Calculated properties

According to RPBE on rescaled rev-vdW-DF2 geometries, Ag substituting for one Ni atom at a depth of 4.0 Å in Ni/Si-terminated NiSi(111) (axes b < a < c) (remark: the same calculation in rev-vdW-DF2 missed its lab check on pure metals) has a substitution energy of Ag for Ni relative to solid Ag and ferromagnetic bulk Ni of 2.34 eV.

At the RPBE on rescaled rev-vdW-DF2 geometries level, Zn in place of one Ru atom 4.3 Å below the Al-terminated RuAl(100) surface (remark: the same calculation in rev-vdW-DF2 missed its lab check on pure metals) shows an E_sub (Zn replacing Ru, solid Zn and Ru as references) of 0.43 eV.

At the BEEF-vdW on rescaled rev-vdW-DF2 geometries level, one Hf atom filling a single Ta vacancy 4.2 Å beneath the Si-terminated (10-12) facet of TaSi2 (remark: the same calculation in rev-vdW-DF2 missed its lab check on pure metals) shows an E_sub (Hf replacing Ta, solid Hf and Ta as references) of 0.07 eV.

According to BEEF-vdW on rescaled rev-vdW-DF2 geometries, a single substitutional Sc impurity in the surface plane of Mo(110) (remark: the same calculation in rev-vdW-DF2 missed its lab check on pure metals) has an E_sub (Sc replacing Mo, solid Sc and Mo as references) of -1.12 eV and an energy of segregation from the corresponding site 4.4 Å deep to this site (negative if favorable) of -0.93 eV.

According to RPBE on rescaled rev-vdW-DF2 geometries, substitutional In at the Ti site 4.2 Å below the Al-terminated γ-TiAl(110) surface (indices of the four-atom cell) (remark: the same calculation in rev-vdW-DF2 missed its lab check on pure metals) has a formation energy of substitutional In at the Ti site relative to InH3(g) − 3/2 H2(g) and Ti(s) of -0.71 eV.

According to r2SCAN+rVV10 on rescaled rev-vdW-DF2 geometries, As in place of one Si atom 1.9 Å below the Si-terminated PtSi(011) surface (axes b < a < c) (remark: the same calculation in rev-vdW-DF2 missed its lab check on pure metals; metastable, as the impurity lies lower away from the site) has a formation energy of substitutional As at the Si site relative to AsH3(g) − 3/2 H2(g) and Si(s) of 0.48 eV and an energy of segregation from the corresponding site 5.1 Å deep to this site (negative if favorable) of -0.13 eV.

According to r2SCAN+rVV10 on rescaled rev-vdW-DF2 geometries, the Rh(111) slab with a single Sb-for-Rh substitution at 2.2 Å depth (remark: the same calculation in rev-vdW-DF2 missed its lab check on pure metals; the slab may have a lower magnetic state) has a formation energy of substitutional Sb at the Rh site relative to SbH3(g) − 3/2 H2(g) and Rh(s) of -2.03 eV and an energy of segregation from the corresponding site 4.3 Å deep to this site (negative if favorable) of -0.26 eV.

At the rev-vdW-DF2 level, In substituting for one Ti atom at a depth of 4.7 Å in Si-terminated C54 TiSi2(111) (axes a < b < c) (remark: this method missed its lab check on pure metals; the clean surface is partly reconstructed) shows a formation energy of substitutional In at the Ti site relative to InH3(g) − 3/2 H2(g) and Ti(s) of 2.12 eV.